First-principles data

[rev-vdW-DF2//r2SCAN+rVV10] Si(110), with one H on each top Si atom, etch step (*Si)(*SiH)2SiH + HBr(g) → (*SiH)2SiHBr + *SiH (HBr breaking the Si-Si back bond), 1.25 nm² cell (remark: not checked against measurements): energy of adsorption before reaction (negative = favourable) = -0.16 eV, reaction energy from separated reactants to product = -0.44 eV
[DD-r2SCAN] monoclinic HfO2 in P21/c, F on O's site next to interstitial H, in its lowest form at each charge (remark: the pair may not be bound; not checked against measurements): charge-state +2 relaxation volume, Fermi level pinned to the valence band edge = -0.7 Å^3, relaxation volume ΔV_rel of the +2 charge state, Fermi energy at the conduction band edge = 1.8 Å^3, strain derivative of the defect formation energy, dE_f/dε, for biaxial tension in the (001) plane, q = +2, E_F at the VBM = -33 meV/%, dE^f/dε under [100] uniaxial tension, charge state +2, E_F = E_V = 61 meV/%
[PBEsol (partly with r2SCAN force constants) + T-matrix and Boltzmann transport] IGZO in R3m, no. 160, substitutional iron on the indium site, ordered model, neutral, 5 unpaired electrons, 1e20 defects/cm³, averaged over directions (remark: the same calculation in r2SCAN missed its lab check; leaves out scattering by the defect's spin or reorientation; the real, disordered material conducts heat much less well): LTC at 300 K with a 20 nm boundary MFP = 5.26 W/(m K), LTC at 300 K with a 100 nm boundary MFP = 9.28 W/(m K), LTC at 300 K with a 1000 nm boundary MFP = 15.7 W/(m K)
[rev-vdW-DF2//r2SCAN+rVV10] Cu2O(100) with 5.6 bridging OH per nm² (a model of copper's native oxide), carrying the product of Ru(EtCp)2 → C14H17Ru* + H* (by C-H scission, and then H2O leaves to the gas, taking the surface's OH with it), reaction Ru(EtCp)(C7H8)* + H2 → RuH(C7H8)* + EtCpH, 1.43 nm² cell (remark: not checked against measurements; the precursor's own reaction is doubtful; the reference surface relaxed to a lower form; the surface rearranged as it relaxed): barrier height measured from the adsorbed state = 1.82 eV, transition-state energy relative to the separated reactants = 1.71 eV, ΔE_r for forming the adsorbed products from the non-interacting reactants = 1.61 eV, ΔE_r for non-interacting reactants going to non-interacting products = 2.43 eV, energy of desorption of the volatile product = 0.82 eV
[ωB97X-D3(BJ)] gaseous PH2(CF3), name: (trifluoromethyl)phosphine: distance between the central P atom and a coordinating H atom = 1.414 Å, R_P–C = 1.878 Å, smallest angle between P–C and P–H bonds at the same P atom = 93 deg, largest angle subtended at P by C and H = 94 deg, H–P–H interatomic angle = 94 deg
[harmonic transition-state theory on RPBE//rev-vdW-DF2] decomposition of adsorbed SiH3N(C(CH3)(NCH3))(CH3) to adsorbed N,N'-dimethylacetamidinate and adsorbed SiH3 over Ru(10-11), Me-amd: N,N'-dimethylacetamidinate (remark: it probably has a faster way to split; only an estimate, as no saddle converged; a reactant or product has no intact minimum): 300 °C reverse rate constant per site at unit coverages, log10(k/s⁻¹) = -9.9
[r2SCAN] beta-Si3N4 in P63/m, Fe on Si's site, net spin 5 μB at charge -1 and 4 μB at charge -2 (remark: such barriers missed their lab check, and real ones can be far lower): classical electron-capture energy barrier from the crossing of the configuration-coordinate curves, initial charge -1 = 0.64 eV, electron capture barrier from Marcus theory (initial charge state -1) = 0.54 eV
[transition-state theory on HSE06-D3(BJ)//r2SCAN+rVV10] amorphous SiO2 with 4.1 OH per nm², reaction O-[C8H11O2Si]* + HfCp(NMe2)3 → O-Hf(C5H5)(NMe2)2* + [C8H11O2Si]NMe2 (HfCp(NMe2)3 = (cyclopentadienyl)tris(dimethylamido)hafnium) at a full inhibitor layer of trimethoxy(phenyl)silane (bound by SiPh(OMe)3 + H* → SiC8H11O2* + CH4O; 2.1 per nm²), 1.45 nm² cell, gas at 10 Pa (remark: not checked against measurements; one patch of a glass that a learned potential made; the slab has a lower form; with estimated vibrations): log10 of the first-order rate constant for reaction of the adsorbed species, in s⁻¹, at 250 °C = -18.0